When B19 MoRh is calculated with HSE06 (remark: not checked against measurements; the lattice has imaginary phonons at 295 K in one or more functionals), the total Fermi surface area, summed over both spins is 47.9 Å⁻², the average carrier speed at the Fermi level is 7.48 ×10⁵ m/s and the Fermi-level DOS per atom is 0.613 states/(eV atom).